First-principles data

c-indium oxide, aluminum incorporated on the indium sublattice paired with molybdenum incorporated on the indium sublattice (Al<sub>In</sub>–Mo<sub>In</sub>), charge +1, spin 1, on the In site with 6 O at a mean 2.18 Å and the In site with 6 O at a mean 2.19 Å, about C1 symmetry, nucleus: In with 6 O at 2.16 to 2.28 Å, 3.38 Å from the atom with the most spin by DD-PBE0 on HSE06 geometries (remark: the isotropic part lacks core polarization) => isotropic ¹¹⁵In hyperfine coupling a 118 MHz, axial ¹¹⁵In hyperfine coupling b (A∥ = a + 2b) 1.78 MHz